Computed values

Q: What does r2SCAN meta-GGA give for SmRu2B2 (Fddd)?
A: The superconducting gap Δ neglecting 4f magnetic moments is 0.023 meV, the superconducting penetration depth λL (4f moments omitted) is 81 nm, the superconducting coherence length without 4f magnetic moments is 2500 nm, the electronic specific heat coefficient γ including electron-phonon enhancement is 5.3 mJ/(K² mol of formula units), the total density of states at EF (spin up + spin down) is 0.33 per eV per atom and the plasma frequency is 2.9 eV.

Task: estimate the r2SCAN meta-GGA result for Ho3Pd4Ge4 (Immm).
Answer: superconducting gap Δ neglecting 4f magnetic moments 0.33 meV, spread in the superconducting gap Δ (no 4f moments) 55 %, superconducting penetration depth λL (4f moments omitted) 82 nm, superconducting coherence length without 4f magnetic moments 130 nm, electronic specific heat coefficient γ including electron-phonon enhancement 25 mJ/(K² mol of formula units) and total density of states at EF (spin up + spin down) 0.60 per eV per atom